Relaxed structures from a DFT study of interstitial B at the C core of the basal 90° Shockley partial in SiC (P63mc)

They can include metastable forms and reference structures, such as a clean host or a free molecule. Learned potentials proposed many of the starting structures, and made any amorphous part.

The defect in the dipole's cell (BC448Si448, net moment 1 μB), relaxed in r2SCAN:
897
Lattice="19.5527 -20.1928 -1.5565 17.7566 20.1928 1.5522 0 0 12.3107" pbc="T T T"
C 8.883 -5.487 -0.053
Si 8.874 -2.413 -0.089
C 17.575 -17.964 -0.013
Si 19.366 -17.342 -0.008
C 19.453 -15.449 -0.01
Si 15.939 -14.792 -0.011
Si 21.242 -14.825 -0.01
C 15.97 -12.902 -0.011
C 21.283 -12.922 -0.013
Si 14.206 -12.27 -0.011
Si 19.512 -12.288 -0.012
Si 24.854 -12.314 -0.019
C 14.204 -10.396 -0.012
C 19.522 -10.396 -0.012
C 24.866 -10.402 -0.014
Si 12.429 -9.783 -0.013
Si 17.744 -9.764 -0.012
Si 23.085 -9.758 -0.012
Si 28.433 -9.765 -0.016
C 12.411 -7.907 -0.018
C 17.723 -7.871 -0.012
C 23.078 -7.847 -0.011
C 28.442 -7.835 -0.009
Si 8.882 -7.342 -0.03
Si 14.173 -7.278 -0.012
Si 19.492 -7.241 -0.011
Si 24.859 -7.201 -0.009
Si 30.233 -7.208 -0.017
C 14.133 -5.4 -0.01
C 19.441 -5.351 -0.01
C 24.831 -5.288 -0.005
C 30.259 -5.291 -0.021
Si 10.635 -4.852 -0.022
Si 5.402 -4.814 -0.012
Si 15.88 -4.746 -0.01
Si 21.206 -4.707 -0.011
Si 32.078 -4.691 -0.011
Si 26.62 -4.62 0.03
C 10.62 -2.996 -0.027
C 5.48 -2.927 -0.004
C 15.785 -2.855 -0.004
C 21.094 -2.812 -0.014
C 32.159 -2.785 -0.016
Si 3.778 -2.24 0.018
Si 14.003 -2.249 -0.001
Si 19.277 -2.198 -0.009
Si 24.647 -2.117 0.01
Si 30.372 -2.108 -0.029
C 13.829 -0.36 0.027
C 19.073 -0.312 -0.007
C 36.002 -0.304 -0.004
C 26.566 -2.685 0.09
C 4.04 -0.35 0.075
Si 5.928 0.228 0.124
Si 12.041 0.239 0.065
Si 27.173 0.539 0.369
C 8.037 -3.068 1.433
Si 9.328 0.22 1.376
Si 25.085 0.536 1.401
C 20.226 -17.98 1.534
Si 22.035 -17.363 1.537
C 22.118 -15.467 1.53
C 16.805 -15.43 1.527
Si 23.919 -14.854 1.523
Si 18.583 -14.807 1.527
C 13.327 -12.878 1.528
C 18.623 -12.911 1.527
C 23.954 -12.941 1.522
Si 16.857 -12.279 1.527
Si 22.179 -12.297 1.526
C 11.549 -10.404 1.527
C 16.86 -10.396 1.526
C 22.192 -10.396 1.527
C 27.54 -10.412 1.523
Si 9.773 -9.802 1.525
Si 15.085 -9.772 1.527
Si 20.41 -9.762 1.527
Si 25.761 -9.757 1.525
C 9.763 -7.936 1.515
C 15.064 -7.889 1.525
C 20.393 -7.863 1.528
C 25.763 -7.835 1.529
Si 11.526 -7.311 1.524
Si 16.826 -7.255 1.527
Si 22.169 -7.227 1.528
Si 27.549 -7.191 1.534
C 6.243 -5.467 1.526
C 11.502 -5.445 1.523
C 16.776 -5.369 1.529
C 22.122 -5.332 1.529
C 27.557 -5.27 1.546
Si 8.014 -4.899 1.486
Si 13.239 -4.777 1.525
Si 18.532 -4.726 1.529
Si 23.896 -4.677 1.532
Si 29.383 -4.657 1.532
C 2.877 -2.874 1.548
C 13.159 -2.885 1.531
C 18.422 -2.833 1.53
C 23.781 -2.783 1.534
C 29.453 -2.76 1.533
Si 11.38 -2.293 1.522
Si 16.621 -2.215 1.537
Si 21.947 -2.175 1.53
Si 33.111 -2.174 1.527
C 21.704 -0.293 1.527
C 33.354 -0.28 1.501
Si 19.907 0.329 1.535
Si 35.154 0.337 1.524
Si 29.924 0.396 1.524
C 8.963 2.104 1.458
C 14.394 2.18 1.544
C 19.734 2.221 1.537
C 24.916 2.387 1.549
Si 5.18 2.788 1.549
Si 10.757 2.754 1.518
Si 16.165 2.824 1.54
Si 21.477 2.866 1.537
Si 31.857 2.896 1.544
C 5.249 4.691 1.538
C 10.692 4.656 1.528
C 16.075 4.713 1.538
C 21.402 4.75 1.543
C 31.921 4.783 1.543
Si 7.058 5.302 1.513
Si 12.474 5.314 1.535
Si 17.845 5.356 1.54
Si 28.428 5.462 1.548
C 7.078 7.225 1.528
C 12.446 7.224 1.538
C 17.801 7.251 1.542
C 23.121 7.284 1.547
C 28.428 7.327 1.543
Si 10.656 7.849 1.536
Si 16.016 7.869 1.541
Si 21.344 7.888 1.544
Si 26.653 7.92 1.549
C 10.658 9.768 1.541
C 16.007 9.764 1.543
C 21.329 9.765 1.543
C 26.645 9.781 1.54
Si 14.229 10.4 1.543
Si 19.558 10.395 1.544
Si 24.868 10.387 1.542
C 14.249 12.307 1.546
C 19.569 12.286 1.546
C 24.865 12.255 1.539
Si 16.037 12.928 1.547
Si 21.344 12.897 1.545
C 21.383 14.779 1.548
Si 6.352 -2.365 1.555
Si 27.662 -2.093 1.607
C 11.143 -0.405 1.571
C 1.333 -0.319 1.553
C 16.416 -0.329 1.554
Si 3.141 0.299 1.571
Si 14.601 0.288 1.579
C 3.349 2.191 1.554
C 30.083 2.29 1.558
Si 26.666 2.993 1.601
C 26.668 4.849 1.573
Si 23.152 5.405 1.55
C 16.09 14.822 1.55
Si 17.885 15.448 1.552
C 17.995 17.344 1.558
Si 16.248 17.993 1.554
C 28.155 -0.239 1.737
C 6.725 -0.534 1.796
C 8.242 -0.545 2.603
C 8.876 -5.488 3.039
Si 8.789 -2.367 2.952
Si 24.689 -2.121 3.042
C 24.42 -0.237 2.998
C 30.816 -0.249 3.014
Si 22.566 0.36 3.044
Si 7.934 2.726 2.997
C 7.952 4.644 3.036
C 17.57 -17.964 3.066
Si 19.362 -17.34 3.069
C 19.45 -15.447 3.067
Si 15.949 -14.779 3.067
Si 21.24 -14.823 3.067
C 15.977 -12.894 3.067
C 21.282 -12.92 3.065
Si 14.209 -12.273 3.068
Si 19.511 -12.287 3.066
Si 24.855 -12.313 3.059
C 14.206 -10.399 3.066
C 19.521 -10.395 3.066
C 24.867 -10.401 3.064
Si 12.432 -9.788 3.064
Si 17.742 -9.765 3.066
Si 23.085 -9.758 3.065
Si 28.433 -9.763 3.064
C 12.416 -7.917 3.058
C 17.721 -7.873 3.066
C 23.078 -7.847 3.067
C 28.441 -7.834 3.074
Si 8.882 -7.344 3.055
Si 14.173 -7.278 3.061
Si 19.491 -7.242 3.066
Si 24.86 -7.202 3.067
Si 30.233 -7.208 3.075
C 14.132 -5.4 3.06
C 19.439 -5.353 3.068
C 24.834 -5.291 3.068
C 30.261 -5.291 3.084
Si 5.398 -4.824 3.076
Si 10.612 -4.827 3.052
Si 15.875 -4.744 3.066
Si 21.204 -4.709 3.067
Si 32.084 -4.698 3.074
Si 26.623 -4.623 3.075
C 5.475 -2.948 3.093
C 10.564 -2.933 3.057
C 15.773 -2.85 3.07
C 21.088 -2.817 3.067
C 32.178 -2.803 3.079
C 26.575 -2.69 3.078
Si 3.768 -2.251 3.09
Si 13.98 -2.245 3.076
Si 19.273 -2.199 3.069
Si 30.41 -2.112 3.07
C 3.954 -0.352 3.117
C 13.712 -0.363 3.126
C 19.063 -0.315 3.068
C 35.99 -0.302 3.075
Si 0.491 0.32 3.093
Si 17.267 0.313 3.079
Si 32.559 0.362 3.052
C 6.062 2.128 3.078
C 11.67 2.121 3.085
C 17.082 2.206 3.075
C 22.362 2.247 3.077
C 32.708 2.256 3.076
C 27.529 2.379 3.147
Si 13.463 2.784 3.084
Si 18.836 2.845 3.074
Si 24.077 2.931 3.099
Si 34.482 2.872 3.076
Si 29.278 3.001 3.093
C 13.382 4.681 3.076
C 18.748 4.731 3.078
C 24.035 4.803 3.1
C 29.302 4.854 3.083
Si 9.76 5.276 3.064
Si 15.163 5.335 3.079
Si 20.507 5.375 3.081
Si 25.787 5.448 3.107
Si 31.071 5.44 3.082
C 9.759 7.205 3.074
C 15.125 7.238 3.08
C 20.466 7.263 3.082
C 25.772 7.314 3.091
Si 7.978 7.859 3.07
Si 13.335 7.859 3.08
Si 18.686 7.878 3.081
Si 23.996 7.905 3.086
Si 29.312 7.924 3.083
C 13.332 9.765 3.082
C 18.672 9.764 3.082
C 23.984 9.771 3.081
Si 11.553 10.416 3.08
Si 16.898 10.398 3.082
Si 22.21 10.388 3.082
C 11.567 12.34 3.084
C 16.916 12.296 3.085
C 22.211 12.266 3.083
Si 13.364 12.949 3.084
Si 18.696 12.916 3.086
Si 23.983 12.862 3.079
C 13.408 14.849 3.085
C 18.747 14.805 3.089
Si 20.531 15.425 3.089
Si 15.217 15.466 3.088
C 15.321 17.364 3.089
Si 18.901 17.978 3.098
Si 5.748 0.236 3.167
Si 11.831 0.222 3.17
Si 27.877 0.566 3.442
Si 8.3 0.209 4.36
C 8.043 -3.014 4.531
Si 29.969 0.542 4.472
C 8.787 2.078 4.523
C 20.223 -17.978 4.608
Si 22.029 -17.359 4.612
C 22.116 -15.464 4.605
C 16.803 -15.433 4.606
Si 18.583 -14.809 4.608
Si 23.916 -14.849 4.599
C 13.324 -12.886 4.607
C 18.623 -12.912 4.606
C 23.953 -12.939 4.598
Si 16.857 -12.279 4.607
Si 22.178 -12.296 4.603
C 11.551 -10.406 4.604
C 16.86 -10.395 4.606
C 22.191 -10.395 4.604
C 27.539 -10.412 4.6
Si 9.774 -9.807 4.602
Si 15.085 -9.771 4.604
Si 20.41 -9.761 4.605
Si 25.761 -9.756 4.603
C 9.766 -7.945 4.592
C 15.062 -7.886 4.602
C 20.395 -7.861 4.605
C 25.761 -7.833 4.607
Si 11.527 -7.318 4.591
Si 16.825 -7.254 4.604
Si 22.172 -7.224 4.605
Si 27.544 -7.181 4.613
C 6.25 -5.468 4.605
C 11.505 -5.454 4.583
C 16.774 -5.369 4.604
C 22.13 -5.327 4.606
C 27.535 -5.246 4.625
Si 8.013 -4.873 4.573
Si 13.247 -4.793 4.601
Si 18.53 -4.726 4.606
Si 23.907 -4.671 4.605
Si 29.338 -4.607 4.609
C 2.872 -2.87 4.626
C 13.18 -2.912 4.606
C 18.418 -2.833 4.607
C 23.816 -2.767 4.596
C 29.336 -2.632 4.605
Si 11.409 -2.362 4.623
Si 6.357 -2.304 4.628
Si 16.619 -2.215 4.608
Si 21.96 -2.173 4.598
Si 33.122 -2.175 4.609
C 1.34 -0.319 4.641
C 16.422 -0.329 4.612
C 21.709 -0.293 4.574
C 33.353 -0.282 4.606
Si 14.611 0.289 4.625
Si 19.912 0.329 4.593
Si 35.15 0.338 4.616
Si 25.125 0.387 4.598
C 3.358 2.188 4.637
C 14.411 2.182 4.613
C 19.732 2.221 4.61
C 24.963 2.285 4.631
C 30.141 2.393 4.621
Si 10.685 2.681 4.599
Si 5.194 2.782 4.634
Si 16.174 2.826 4.613
Si 21.472 2.866 4.613
Si 31.891 2.939 4.618
C 10.656 4.617 4.609
C 5.253 4.688 4.619
C 16.079 4.715 4.615
C 21.4 4.752 4.619
C 26.666 4.836 4.649
C 31.941 4.811 4.619
Si 7.061 5.295 4.594
Si 12.456 5.294 4.613
Si 17.847 5.358 4.617
Si 23.146 5.418 4.626
Si 28.428 5.451 4.631
C 7.08 7.222 4.607
C 12.437 7.214 4.616
C 17.803 7.252 4.619
C 23.118 7.292 4.624
C 28.428 7.319 4.624
Si 10.654 7.852 4.613
Si 16.017 7.87 4.618
Si 21.342 7.89 4.622
Si 26.654 7.917 4.627
C 10.658 9.77 4.618
C 16.007 9.765 4.62
C 21.327 9.766 4.621
C 26.645 9.778 4.618
Si 14.23 10.403 4.62
Si 19.556 10.395 4.622
Si 24.868 10.384 4.62
C 14.249 12.31 4.623
C 19.567 12.284 4.624
C 24.865 12.252 4.617
Si 16.037 12.929 4.624
Si 21.341 12.894 4.623
C 16.089 14.823 4.626
C 21.379 14.774 4.627
Si 17.884 15.449 4.628
C 17.992 17.347 4.634
Si 16.244 17.994 4.63
Si 27.383 -2.065 4.673
C 6.551 -0.407 4.721
Si 3.155 0.297 4.668
Si 26.672 2.975 4.675
C 11.02 -0.532 4.82
C 26.899 -0.233 4.798
C 9.478 -0.553 5.539
Si 8.967 -2.385 5.994
C 17.575 -17.965 6.142
Si 19.366 -17.342 6.148
C 19.453 -15.449 6.146
Si 15.939 -14.793 6.145
Si 21.242 -14.824 6.146
C 15.97 -12.902 6.144
C 21.283 -12.922 6.143
Si 14.207 -12.271 6.144
Si 19.512 -12.288 6.144
Si 24.853 -12.313 6.138
C 14.205 -10.398 6.143
C 19.521 -10.396 6.143
C 24.866 -10.401 6.142
Si 12.43 -9.785 6.143
Si 17.744 -9.764 6.143
Si 23.085 -9.758 6.143
Si 28.433 -9.764 6.14
C 12.412 -7.911 6.138
C 17.722 -7.872 6.142
C 23.077 -7.847 6.145
C 28.442 -7.834 6.146
Si 8.882 -7.352 6.128
Si 14.172 -7.279 6.142
Si 19.492 -7.241 6.143
Si 24.859 -7.201 6.146
Si 30.233 -7.208 6.138
C 8.887 -5.503 6.105
C 14.131 -5.401 6.143
C 19.441 -5.352 6.143
C 30.259 -5.291 6.135
Si 10.642 -4.884 6.138
Si 5.396 -4.82 6.14
Si 15.878 -4.746 6.144
Si 21.207 -4.708 6.143
Si 32.078 -4.691 6.144
C 10.65 -3.053 6.147
C 5.466 -2.939 6.143
C 15.781 -2.855 6.148
C 21.096 -2.812 6.139
C 32.159 -2.785 6.139
Si 13.996 -2.251 6.148
Si 19.279 -2.198 6.141
Si 30.372 -2.108 6.127
C 19.081 -0.312 6.14
C 24.241 -0.262 6.102
C 35.997 -0.304 6.149
C 30.638 -0.216 6.079
Si 17.275 0.313 6.146
Si 22.5 0.351 6.125
Si 32.492 0.372 6.125
C 11.701 2.122 6.131
C 22.353 2.246 6.148
Si 7.949 2.723 6.104
Si 13.479 2.796 6.142
C 7.957 4.645 6.132
Si 9.761 5.281 6.144
Si 7.978 7.861 6.148
C 24.832 -5.288 6.151
Si 26.62 -4.62 6.185
C 26.567 -2.685 6.245
Si 3.768 -2.242 6.17
Si 24.648 -2.117 6.165
C 13.802 -0.362 6.164
C 4.014 -0.348 6.227
Si 11.999 0.229 6.2
Si 0.481 0.322 6.166
C 6.087 2.14 6.19
C 17.085 2.206 6.151
C 32.696 2.258 6.155
C 27.517 2.356 6.226
Si 18.838 2.843 6.152
Si 24.071 2.935 6.153
Si 29.27 2.949 6.176
Si 34.479 2.869 6.159
C 13.389 4.689 6.15
C 18.749 4.731 6.156
C 24.032 4.804 6.158
C 29.295 4.823 6.169
Si 15.167 5.34 6.152
Si 20.508 5.374 6.159
Si 25.786 5.445 6.181
Si 31.065 5.428 6.16
C 9.76 7.208 6.151
C 15.127 7.241 6.156
C 20.467 7.262 6.16
C 25.772 7.312 6.168
Si 13.337 7.859 6.153
Si 18.687 7.878 6.159
Si 23.996 7.904 6.164
Si 29.312 7.924 6.16
C 13.334 9.764 6.157
C 18.672 9.764 6.16
C 23.984 9.77 6.16
Si 11.555 10.412 6.158
Si 16.898 10.398 6.16
Si 22.21 10.388 6.16
C 11.573 12.329 6.163
C 16.915 12.296 6.163
C 22.214 12.267 6.161
Si 13.367 12.946 6.164
Si 18.695 12.916 6.163
Si 23.988 12.862 6.158
C 13.413 14.846 6.168
C 18.744 14.806 6.167
Si 20.528 15.426 6.168
Si 15.219 15.464 6.167
C 15.326 17.363 6.17
Si 18.897 17.978 6.177
Si 5.878 0.241 6.286
Si 27.173 0.539 6.525
Si 9.409 0.212 7.368
C 8.058 -3.023 7.538
Si 8.023 -4.872 7.623
Si 25.084 0.536 7.557
C 8.983 2.103 7.576
C 20.225 -17.981 7.69
Si 22.035 -17.364 7.694
C 22.118 -15.468 7.687
C 16.805 -15.431 7.683
Si 23.919 -14.854 7.681
Si 18.584 -14.808 7.683
C 13.327 -12.879 7.684
C 18.623 -12.911 7.683
C 23.954 -12.942 7.679
Si 16.857 -12.279 7.682
Si 22.179 -12.297 7.682
C 11.55 -10.405 7.683
C 16.861 -10.396 7.681
C 22.192 -10.396 7.682
C 27.54 -10.413 7.679
Si 9.773 -9.803 7.682
Si 15.085 -9.773 7.682
Si 20.41 -9.763 7.683
Si 25.761 -9.758 7.681
C 9.765 -7.938 7.673
C 15.065 -7.89 7.679
C 20.393 -7.863 7.683
C 25.763 -7.835 7.684
Si 11.529 -7.319 7.684
Si 16.827 -7.256 7.681
Si 22.17 -7.227 7.683
Si 27.549 -7.191 7.69
C 6.25 -5.458 7.677
C 11.509 -5.456 7.687
C 16.778 -5.371 7.681
C 22.122 -5.332 7.684
C 27.557 -5.27 7.701
Si 13.244 -4.783 7.682
Si 18.534 -4.727 7.682
Si 23.896 -4.678 7.687
Si 29.384 -4.658 7.688
C 2.869 -2.877 7.699
C 13.175 -2.892 7.69
C 18.428 -2.834 7.681
C 23.782 -2.783 7.689
C 29.454 -2.76 7.688
Si 6.347 -2.366 7.678
Si 11.402 -2.306 7.675
Si 16.631 -2.216 7.683
Si 21.947 -2.176 7.684
Si 33.111 -2.174 7.683
C 11.178 -0.418 7.728
C 1.316 -0.319 7.704
C 16.443 -0.329 7.685
C 21.705 -0.293 7.681
C 33.353 -0.281 7.656
Si 3.114 0.302 7.718
Si 14.644 0.292 7.692
Si 19.909 0.328 7.688
Si 35.153 0.336 7.68
Si 29.925 0.395 7.68
C 3.342 2.193 7.707
C 14.407 2.184 7.687
C 19.734 2.221 7.692
C 30.083 2.29 7.714
C 24.915 2.387 7.705
Si 5.173 2.799 7.701
Si 10.77 2.761 7.662
Si 16.173 2.828 7.69
Si 21.477 2.866 7.692
Si 31.857 2.896 7.7
C 5.246 4.698 7.694
C 10.696 4.661 7.682
C 16.079 4.717 7.692
C 21.402 4.75 7.699
C 26.668 4.849 7.729
C 31.921 4.782 7.699
Si 7.055 5.304 7.669
Si 12.477 5.318 7.689
Si 17.847 5.358 7.694
Si 23.152 5.405 7.706
Si 28.428 5.461 7.704
C 7.078 7.226 7.685
C 12.447 7.227 7.693
C 17.803 7.252 7.697
C 23.122 7.284 7.703
C 28.428 7.326 7.699
Si 10.656 7.851 7.692
Si 16.017 7.871 7.696
Si 21.345 7.887 7.7
Si 26.653 7.918 7.705
C 10.658 9.769 7.697
C 16.007 9.764 7.698
C 21.329 9.765 7.699
C 26.645 9.779 7.697
Si 14.229 10.401 7.698
Si 19.557 10.395 7.699
Si 24.868 10.384 7.698
C 14.249 12.307 7.702
C 19.567 12.284 7.701
C 24.865 12.25 7.695
Si 16.037 12.928 7.702
Si 21.342 12.895 7.7
C 16.089 14.822 7.705
C 21.379 14.775 7.702
Si 17.883 15.447 7.707
C 17.991 17.343 7.712
Si 16.245 17.993 7.708
Si 27.662 -2.093 7.762
Si 26.666 2.993 7.756
C 6.678 -0.529 7.874
C 28.156 -0.239 7.893
C 8.173 -0.504 8.554
Si 8.789 -2.319 9.078
Si 7.945 2.71 9.131
C 17.571 -17.964 9.222
Si 19.363 -17.341 9.226
C 19.451 -15.448 9.223
Si 15.949 -14.779 9.223
Si 21.24 -14.824 9.223
C 15.977 -12.894 9.222
C 21.282 -12.922 9.221
Si 14.209 -12.273 9.223
Si 19.511 -12.288 9.222
Si 24.856 -12.317 9.215
C 14.207 -10.399 9.222
C 19.521 -10.396 9.222
C 24.868 -10.403 9.219
Si 12.432 -9.788 9.222
Si 17.743 -9.766 9.221
Si 23.086 -9.759 9.221
Si 28.433 -9.764 9.22
C 12.418 -7.917 9.218
C 17.722 -7.873 9.221
C 23.078 -7.848 9.222
C 28.442 -7.834 9.229
Si 8.881 -7.333 9.206
Si 14.176 -7.281 9.217
Si 19.492 -7.242 9.222
Si 24.86 -7.202 9.223
Si 30.233 -7.208 9.231
C 8.874 -5.471 9.185
C 14.14 -5.404 9.215
C 19.439 -5.353 9.223
C 24.834 -5.292 9.223
C 30.261 -5.291 9.239
Si 5.397 -4.821 9.223
Si 10.611 -4.818 9.203
Si 15.884 -4.747 9.22
Si 21.204 -4.709 9.223
Si 32.085 -4.698 9.23
Si 26.623 -4.623 9.23
C 5.473 -2.947 9.228
C 10.567 -2.919 9.205
C 15.793 -2.855 9.222
C 21.089 -2.817 9.222
C 32.178 -2.803 9.235
C 26.574 -2.69 9.233
Si 3.762 -2.253 9.235
Si 14.014 -2.243 9.219
Si 19.275 -2.2 9.224
Si 24.688 -2.121 9.198
Si 30.41 -2.112 9.225
C 13.825 -0.355 9.226
C 19.064 -0.316 9.221
C 35.989 -0.303 9.232
C 24.418 -0.237 9.154
C 30.817 -0.249 9.17
Si 12.016 0.239 9.221
Si 17.271 0.312 9.228
Si 22.563 0.36 9.201
Si 32.559 0.361 9.208
C 6.06 2.125 9.219
C 11.703 2.124 9.217
C 17.082 2.205 9.229
C 22.361 2.247 9.234
C 32.708 2.256 9.232
Si 13.482 2.796 9.23
Si 18.836 2.844 9.229
Si 34.483 2.872 9.233
Si 29.278 3.001 9.248
C 7.957 4.634 9.186
C 13.392 4.689 9.229
C 18.749 4.731 9.233
C 29.302 4.854 9.238
Si 9.763 5.273 9.217
Si 15.169 5.34 9.233
Si 20.507 5.375 9.236
Si 31.071 5.44 9.237
C 9.76 7.203 9.229
C 15.128 7.241 9.235
C 20.467 7.263 9.238
C 25.772 7.314 9.248
Si 7.979 7.858 9.227
Si 13.336 7.859 9.235
Si 18.687 7.879 9.236
Si 23.996 7.905 9.242
Si 29.312 7.923 9.238
C 13.333 9.765 9.238
C 18.672 9.765 9.238
C 23.984 9.771 9.238
Si 11.553 10.416 9.236
Si 16.898 10.398 9.238
Si 22.211 10.39 9.238
C 11.567 12.341 9.24
C 16.915 12.296 9.24
C 22.214 12.269 9.238
Si 13.364 12.949 9.239
Si 18.695 12.916 9.241
Si 23.988 12.868 9.233
C 13.407 14.849 9.241
C 18.744 14.805 9.244
Si 20.528 15.423 9.243
Si 15.216 15.466 9.244
C 15.32 17.364 9.246
C 3.921 -0.355 9.254
Si 5.699 0.235 9.268
Si 0.489 0.32 9.251
C 27.529 2.379 9.303
Si 24.076 2.931 9.255
C 24.035 4.802 9.256
Si 25.786 5.447 9.263
Si 18.894 17.977 9.251
Si 27.877 0.566 9.597
Si 8.217 0.212 10.372
Si 29.969 0.542 10.628
C 9.766 -7.935 10.744
Si 11.527 -7.308 10.748
C 11.506 -5.437 10.739
Si 8.012 -4.854 10.717
C 8.039 -2.986 10.673
C 21.704 -0.293 10.731
C 8.794 2.065 10.672
Si 10.706 2.67 10.739
Si 7.066 5.284 10.749
C 20.226 -17.979 10.764
Si 22.034 -17.362 10.768
C 22.118 -15.467 10.76
C 16.803 -15.433 10.762
Si 23.92 -14.855 10.754
Si 18.583 -14.809 10.763
C 13.323 -12.885 10.762
C 18.623 -12.912 10.761
C 23.954 -12.943 10.754
Si 16.857 -12.279 10.762
Si 22.179 -12.298 10.758
C 11.55 -10.404 10.76
C 16.86 -10.395 10.761
C 22.192 -10.396 10.76
C 27.54 -10.415 10.755
Si 9.774 -9.801 10.757
Si 15.085 -9.771 10.76
Si 20.411 -9.762 10.76
Si 25.762 -9.758 10.758
C 15.064 -7.887 10.759
C 20.395 -7.861 10.761
C 25.762 -7.833 10.762
Si 16.827 -7.255 10.76
Si 22.172 -7.225 10.761
Si 27.544 -7.182 10.768
C 6.251 -5.457 10.758
C 16.777 -5.37 10.761
C 22.129 -5.327 10.761
C 27.535 -5.246 10.78
Si 13.259 -4.797 10.753
Si 18.532 -4.727 10.762
Si 23.907 -4.67 10.76
Si 29.338 -4.607 10.764
C 2.879 -2.869 10.782
C 13.21 -2.919 10.755
C 18.423 -2.834 10.764
C 23.815 -2.767 10.752
C 29.336 -2.632 10.76
Si 11.453 -2.372 10.752
Si 6.343 -2.302 10.761
Si 16.627 -2.217 10.766
Si 21.958 -2.174 10.755
Si 33.122 -2.175 10.765
Si 27.382 -2.065 10.828
C 11.395 -0.492 10.793
C 6.494 -0.411 10.798
C 1.344 -0.319 10.799
C 16.436 -0.331 10.772
C 33.354 -0.282 10.763
Si 3.163 0.293 10.825
Si 14.636 0.29 10.778
Si 19.906 0.328 10.752
Si 35.151 0.337 10.774
Si 25.124 0.387 10.753
C 3.363 2.184 10.792
C 14.413 2.183 10.769
C 19.729 2.22 10.767
C 24.962 2.285 10.786
C 30.141 2.393 10.777
Si 5.202 2.772 10.786
Si 16.176 2.826 10.77
Si 21.47 2.866 10.77
Si 31.891 2.939 10.773
Si 26.672 2.975 10.83
C 10.662 4.607 10.759
C 5.257 4.679 10.774
C 16.081 4.715 10.771
C 21.399 4.751 10.775
C 26.666 4.836 10.804
C 31.941 4.811 10.774
Si 12.46 5.293 10.766
Si 17.848 5.358 10.773
Si 23.145 5.418 10.782
Si 28.428 5.451 10.787
C 7.082 7.214 10.762
C 12.438 7.212 10.771
C 17.803 7.252 10.775
C 23.117 7.292 10.78
C 28.428 7.32 10.779
Si 10.654 7.85 10.768
Si 16.018 7.871 10.774
Si 21.342 7.891 10.777
Si 26.653 7.918 10.783
C 10.658 9.769 10.773
C 16.008 9.765 10.776
C 21.327 9.767 10.777
C 26.645 9.779 10.775
Si 14.23 10.403 10.776
Si 19.556 10.396 10.777
Si 24.869 10.388 10.775
C 14.249 12.31 10.778
C 19.567 12.285 10.779
C 24.866 12.258 10.772
Si 16.037 12.929 10.779
Si 21.342 12.896 10.778
C 16.089 14.823 10.782
C 21.379 14.775 10.78
Si 17.884 15.449 10.784
C 17.993 17.347 10.791
Si 16.244 17.994 10.787
B 9.953 -0.398 11.046
C 26.898 -0.233 10.953
C 8.965 -0.572 12.1
C 30.638 -0.216 12.234
C 24.24 -0.262 12.257
Si 0.489 0.321 12.325
Si 17.262 0.312 12.316
Si 22.498 0.351 12.281
Si 32.492 0.372 12.28
C 6.1 2.126 12.345
C 11.7 2.119 12.292
C 17.079 2.204 12.312
C 22.352 2.246 12.304
C 32.696 2.258 12.311
Si 7.954 2.703 12.264
Si 13.479 2.796 12.301
Si 18.835 2.842 12.31
Si 24.071 2.935 12.308
Si 29.27 2.95 12.331
Si 34.479 2.869 12.314
C 7.962 4.632 12.287
C 13.389 4.687 12.306
C 18.748 4.729 12.312
C 24.032 4.804 12.314
C 29.295 4.823 12.324
Si 9.763 5.272 12.297
Si 15.167 5.339 12.308
Si 20.507 5.373 12.314
Si 25.786 5.445 12.336
Si 31.064 5.429 12.315
C 9.761 7.203 12.305
C 15.127 7.24 12.311
C 20.466 7.262 12.316
C 25.772 7.313 12.324
Si 7.979 7.857 12.302
Si 13.337 7.857 12.309
Si 18.686 7.878 12.315
Si 23.996 7.905 12.319
Si 29.312 7.925 12.316
C 13.334 9.763 12.312
C 18.672 9.764 12.316
C 23.984 9.772 12.315
Si 11.555 10.411 12.313
Si 16.898 10.398 12.316
Si 22.211 10.391 12.315
C 11.573 12.329 12.318
C 16.915 12.296 12.318
C 22.215 12.271 12.316
Si 13.367 12.946 12.319
Si 18.696 12.917 12.318
Si 23.989 12.869 12.312
C 13.414 14.846 12.323
C 18.747 14.807 12.322
Si 20.531 15.428 12.323
Si 15.22 15.465 12.323
C 15.328 17.363 12.326
Si 18.902 17.978 12.334
C 27.517 2.356 12.381
